DFT results

We ran r²SCAN on SrSi2 (P63/mmc) and found that its ρλ figure of merit for c-axis transport is 26.04 10⁻¹⁶ Ω m².

We ran r²SCAN on CaY2SnN (calcium yttrium tin nitride) (P4/mmm, tetragonal) and found that its ρλ figure of merit for c-axis transport is 23.28 10⁻¹⁶ Ω m².

We ran GGA-PBEsol on the W-Ag compound W4Ag (I4/m, tetragonal) and found that its ρλ figure of merit for c-axis transport is 7.865 10⁻¹⁶ Ω m², its νH is 0.359, its vL (polycrystal) is 4.653 km/s, its shear sound speed (polycrystalline) is 2.182 km/s and its Debye temperature from elastic wave velocities is 290.7 K.

When SrCa2Si (P4/mmm) is calculated with r²SCAN, the ρλ figure of merit for c-axis transport is 16.42 10⁻¹⁶ Ω m².

When Ti2Ni2GeSi (P4mm, tetragonal) is calculated with r²SCAN, the ρλ figure of merit for c-axis transport is 24.07 10⁻¹⁶ Ω m².

When CuAsSe (P-3m1, trigonal) is calculated with GGA-PBEsol, the ρλ figure of merit for c-axis transport is 27.45 10⁻¹⁶ Ω m².

We ran GGA-PBEsol on Lu2AuO2 (I4/mmm) (remark: doubtful: two programs disagree under PBEsol) and found that its ρλ figure of merit for c-axis transport is 663.6 10⁻¹⁶ Ω m².

When TaTiMo3 (I4mm) is calculated with r²SCAN, the ρλ figure of merit for c-axis transport is 10.83 10⁻¹⁶ Ω m².

We ran GGA-PBEsol on the Nb-In compound Nb5In (P-62m, hexagonal) and found that its ρλ figure of merit for c-axis transport is 9.287 10⁻¹⁶ Ω m².

We ran r²SCAN on the Ta-Mo compound Ta2Mo (P-3m1, trigonal) and found that its ρλ figure of merit for c-axis transport is 7.216 10⁻¹⁶ Ω m².

When Y3SbTe2 (P-3m1, trigonal) (with the lattice vectors of In3SbTe2) is calculated with GGA-PBEsol, the ρλ figure of merit for c-axis transport is 16.25 10⁻¹⁶ Ω m².

When the Ta-Nb-Au compound TaNbAu (P4/nmm, tetragonal) (with the lattice vectors of TaNbPd) is calculated with r²SCAN, the ρλ figure of merit for c-axis transport is 13.23 10⁻¹⁶ Ω m².